DFT results

## non-crystalline Ga17Se55Te28
r2SCAN+rVV10 results
remark: a learned potential made the glass; this method failed its lab check; its conductivities tend to be low
Allen-Feldman thermal conductivity at 300 K: 0.144 W/(m K)
thermal diffusivity at 300 K: 0.111 mm²/s

## non-crystalline Sb16Te57S27
r2SCAN+rVV10 results
remark: a learned potential made the glass; this method failed its lab check; its conductivities tend to be low
Allen-Feldman thermal conductivity at 300 K: 0.140 W/(m K)
thermal diffusivity at 300 K: 0.116 mm²/s

## non-crystalline Si0.69Al0.31O0.487N0.905
r2SCAN+rVV10 results
remark: a learned potential made the glass; this method failed its lab check; its conductivities tend to be low
Allen-Feldman thermal conductivity at 300 K: 1.33 W/(m K)
thermal diffusivity at 300 K: 0.619 mm²/s

## non-crystalline Sb59Se41
r2SCAN+rVV10 results
remark: a learned potential made the glass; this method failed its lab check; its conductivities tend to be low
Allen-Feldman thermal conductivity at 300 K: 0.160 W/(m K)
thermal diffusivity at 300 K: 0.124 mm²/s